First-principles data

When Ag substituting for Pd in Au2PdSn (I-4m2) (1 in 8) is calculated with DFT-r2SCAN, the substitution energy E_sub is 0.57 eV.
We ran SevenNet-0 (machine-learned potential) on Se substituting for Te (site 3 of 3) in GeBi4STe6 (P-3m1) (1 in 18) (remark: doubtful: it includes the strain energy of another functional's geometry) and found that its substitution energy E_sub is -0.22 eV.
We ran DFT-PBEsol on a substitutional Li impurity at the Zn site (next to 2 Pd and 10 Zn) in PdZn8 (I4/mmm) (1 in 24) and found that its substitution energy E_sub is -0.72 eV.
We ran r²SCAN+D3(BJ) on a substitutional vanadium impurity at the Sn site (site 2 of 2) in ordered Sn0.8Ge0.2Se2 (P-3m1) (1 in 12) and found that its substitution energy E_sub is -0.49 eV.
When a substitutional Zr impurity at the Ta site in Ta2PdS6 (C2/m) (1 in 6) is calculated with HSE06+D3(BJ), the substitution energy E_sub is -0.69 eV.
When a substitutional Sb impurity at the Se site in TiSnS3Se (Imm2) (1 in 6) is calculated with DFT-PBEsol, the substitution energy E_sub is 0.88 eV.
We ran r²SCAN+rVV10 on a substitutional Ag impurity at the Ni site (next to 4 Ni and 8 Pt) in NiPt (C2/m) (1 in 16) (remark: doubtful: it includes the strain energy of another functional's geometry) and found that its substitution energy E_sub is 0.63 eV.
We ran r²SCAN+SOC on a substitutional Ag impurity at the vanadium site in L12 VIr3 (1 in 8) and found that its substitution energy E_sub is 3.44 eV.
When a substitutional Se impurity at the P site in NiAs-type aluminum phosphide (1 in 18) is calculated with DFT-HSE06 (remark: doubtful: it includes the strain energy of another functional's geometry), the substitution energy E_sub is -0.99 eV.
When Ge substituting for Al (site 4 of 4) in In2Al4N3P3 (P3m1) (1 in 12) is calculated with DFT-PBEsol (remark: doubtful), the substitution energy E_sub is 1.25 eV.
When Mn substituting for Ru in LaYRu4 (F-43m) (1 in 16) is calculated with DFT-r2SCAN (remark: doubtful), the substitution energy E_sub is -0.50 eV.
We ran DFT-PBEsol on Ba substituting for Sr in SrZnF4 (C2/c) (1 in 4) (remark: doubtful) and found that its substitution energy E_sub is 0.22 eV.
We ran DFT-HSE06 on Al substituting for Ti in alpha-Ti (P63/mmc) (1 in 36) and found that its substitution energy E_sub is -0.94 eV.
We ran DFT-HSE06 on a substitutional Pd impurity at the Au site (next to 10 Au and 2 Ni) in NiAu7 (Fm-3m) (1 in 28) and found that its substitution energy E_sub is -0.39 eV.
We ran DFT-r2SCAN on a substitutional Zn impurity at the Au site in Zr3Au2Al (Fd-3m) (1 in 8) and found that its substitution energy E_sub is 0.43 eV.
When a substitutional Nb impurity at the Zr site (next to 4 S and 2 Se) in ZrSSe (Pm) (1 in 8) is calculated with r²SCAN+D3(BJ)-ATM (remark: doubtful), the substitution energy E_sub is 2.32 eV.
We ran r²SCAN+rVV10 on a substitutional Zn impurity at the Pd site in NbPd2 (Immm) (1 in 18) and found that its substitution energy E_sub is 0.28 eV.
When a substitutional Al impurity at the Ta site in perovskite potassium tantalate (1 in 8) is calculated with WC (remark: doubtful: it includes the strain energy of another functional's geometry), the substitution energy E_sub is 5.33 eV.
We ran DFT-PBEsol on a substitutional Li impurity at the Na site in CsNa2H3 (Immm) (1 in 18) and found that its substitution energy E_sub is -0.22 eV.
We ran DFT-PBEsol on a substitutional Cu impurity at the Pt site in LaPt4Ag (F-43m) (1 in 16) (remark: doubtful) and found that its substitution energy E_sub is 0.54 eV.
When Ca substituting for Ba (site 1 of 2) in Ba3Hf2InO9 (P-3m1) (1 in 6) is calculated with DFT-r2SCAN, the substitution energy E_sub is 0.73 eV.
We ran DFT-PBEsol on a substitutional Sc impurity at the Zn site (site 2 of 2) in 4H-zinc sulfide (P63mc) (1 in 16) and found that its substitution energy E_sub is -0.47 eV.
When Co substituting for Al in Cu3AlTe4 (P-43m) (1 in 4) is calculated with r²SCAN-L (remark: doubtful: it includes the strain energy of another functional's geometry), the substitution energy E_sub is 1.04 eV.
When a substitutional Ga impurity at the Si site in MgCu2SiS2Se2 (Fmm2) (1 in 4) is calculated with DFT-PBEsol, the substitution energy E_sub is 0.15 eV.